harmonic transition-state theory on RPBE//rev-vdW-DF2 predicts that the reaction SiH4* → SiH3* + H* on Si-terminated tetragonal MoSi2(112) precovered with 3.6 (Cp) per nm² (slab cell with a surface area of 1.65 nm²) (remark: the layer rearranges into a higher form than its reference, and a lower one may exist; the barrier may be too high, as the path starts above the reactants' lowest state; the search may have missed a lower arrangement of the layer) has a log10 of the backward rate constant in s⁻¹ (300 °C, per site at unit coverages) of 2.7.
LDA + Kubo-Greenwood on PBEsol geometries predicts that randomly distributed substitutional As on W sites in wolfram in Im-3m (c = 3.0/100 per lattice site, no phonons, direction-averaged) (remark: spin-orbit coupling, which is left out, would probably raise it) has a residual resistivity of 29.3 μΩ cm and a residual resistivity per defect concentration of 9.8 μΩ cm per % of sites.
rev-vdW-DF2//r2SCAN+rVV10 predicts that the reaction O-H* + AlMe3 → O-AlMe2* + CH4 (first ligand exchange) on β-Si3N4(0001) with 6.0 OH and 6.0 NH per nm² (1.50 nm² cell) (remark: r2SCAN+rVV10 missed its lab check on barriers) has an activation barrier (from the adsorbed state) of 0.58 eV, a transition-state energy (relative to the separated reactants) of -0.44 eV and a reverse barrier (from the adsorbed products) of 1.71 eV.
r2SCAN with semicore states predicts that an O atom (bonded to 2 In and 2 Ga at 1.93 to 2.25 Å) in amorphous In-Ga oxide (In:Ga = 1:2) (defect-free, quenched sample 4) (remark: such values missed their lab check; a learned potential made the glass) has a quadrupole coupling C_Q of ¹⁷O of -3.50 MHz.
PBEsol on r2SCAN geometries gives the recoil ejection of Si from the surface of bare 4H-SiC(11-20) (Si sitting 0.23 Å below the top atom, 3-fold coordinated to substrate C, kicked straight out along the normal, lateral cell area 1.07 nm², 0 K) (remark: not checked against measurements) a frozen-atom removal energy (to take neutral Si far away with every atom frozen) of 11.55 eV.
PBEsol (partly with r2SCAN force constants) + T-matrix and Boltzmann transport gives an interstitial Li atom (Li_i) in cubic diamond (carbon) (uncharged, spin moment 1 μ_B per defect, 1e20 defects per cm³) (remark: the same calculation in r2SCAN missed its lab check; leaves out scattering by the defect's spin or reorientation; from a small supercell, whose images affect the defect strongly) a lattice thermal conductivity at 300 K (with only the defect's force-constant change, as if it had no mass) of 1040 W/(m K).
r2SCAN-D4//ωB97X-D3(BJ) predicts that the gas-phase dissociative electron attachment e⁻ + PtF(acac) → Pt(acac) + F⁻ (acac: acetylacetonato) (remark: not checked against measurements) has a thermochemical threshold energy at 0 K of 1.39 eV.
r2SCAN-D4//ωB97X-D3(BJ) gives the gas-phase protolysis SiCl(CH3)3 + CH3C(O)OH → Si(CH3)3(OC(CH3)(O)) + HCl (remark: the same calculation in ωB97M-V missed its lab check on activation energies) an activation enthalpy at 298 K (from separated reactants, singlet path) of 80.7 kJ/mol.
r2SCAN with HSE06 band edges predicts that an interstitial Ti atom (Ti_i) in ordered In0.25Al0.75P in P-43m (ordered phase of the alloy) (remark: a lower state may be missing; such peaks were too low in GaN) has an emission peak if radiative (electron capture at charge +2) of 1.37 eV.
RPBE//rev-vdW-DF2 predicts that Cu(dmap)2 adsorbed on Al-terminated θ-CuAl2(001) precovered with 1.6 dmap per nm² (1.83 nm² cell, dmap: 1-dimethylamino-2-propoxide) (remark: the same calculation in rev-vdW-DF2 missed its lab check on clean surfaces; the layer rearranges into a higher form than its reference, and a lower one may exist; a bond is so stretched that an adsorbate may be little more than its pieces; the clean surface was searched harder than the layer; it binds differently on the clean surface) has a change in adsorption energy from the clean surface (positive if weaker) of 1.61 eV.
HISS gives a Ga dangling bond (backed by three N) with added Cl near the interface of SiO2 on GaN(1-100) (0.6 Å into the GaN from interface 1) (remark: one site in one model; a metastable level in HSE06; a lower structure may be missing; the same calculation in HSE06 missed its lab check) a transition level above valence band of GaN (+1/0) of 0.44 eV.
r2SCAN+rVV10 gives the band of the twist of CH2 bonded to C and N (2 modes per cell) at the reacting site after the step O-H* + SiMe3(NEt2) → O-SiMe2(NEt2)* + CH4 on α-cristobalite SiO2(101) with 4.9 single silanols per nm² (1.6 nm² cell) (remark: the product may have lower forms) a share of the named motion in the band of 73 %.
PBEsol ΔSCF on r2SCAN geometries gives an Al substitutional on Y adjacent to a native O interstitial (Al_Y–O_i) in C-type yttrium(III) oxide (charge 0, on the Y site with 6 O at 2.25 to 2.33 Å, atom: Al with 5 O at 1.83 to 2.09 Å, part of the defect) (remark: such values missed their lab check, which had only other elements) a core-level Al 2p binding-energy shift (relative to Al on Y's site at charge 0) of 0.11 eV.
PBEsol with a finer k-mesh on r2SCAN+rVV10 geometries predicts that a short-circuited Ir(111)/Hf0.5Zr0.5O2(111)/Ir(111) capacitor with the film in the ferroelectric Pca2_1 phase (6 cation planes thick, ordered alloy, fcc Ir strained to fit the film, abrupt single-domain model, polarization counted from cubic fluorite, polarized from bottom to top, with one O vacancy just under cation plane 6 from the bottom (by its place in the cubic fluorite), on a site that is fourfold in the bulk, one per 45 Å², neutral cell) (remark: not checked against measurements) has a vacancy formation energy (relative to O2 at 0 K, uncorrected) of 4.85 eV.
PBEsol on HSE06 geometries predicts that a Zn substitutional on Al adjacent to a missing Al atom (Zn_Al–V_Al) in sapphire (aluminium oxide) (charge -1, spin 3/2, about C1 symmetry, nucleus: Zn with 6 O at 1.93 to 2.18 Å, part of the defect, 4.69 Å from the atom with the most spin) (remark: the ground state is unsure; the isotropic part lacks core polarization) has an isotropic ⁶⁷Zn hyperfine coupling a of -7.84 MHz and an axial ⁶⁷Zn hyperfine coupling b (A∥ = a + 2b) of 3.19 MHz.
PBEsol at r2SCAN's lattice gives a Cu substitutional on Zn adjacent to a Si substitutional on Zn (Cu_Zn–Si_Zn) in zincite (zinc(II) oxide) (charge +2, C1 symmetry, local vibrational mode: the 2nd highest of 4) (remark: its lab check passed, but had no case like this) a harmonic wavenumber of 790 cm-1.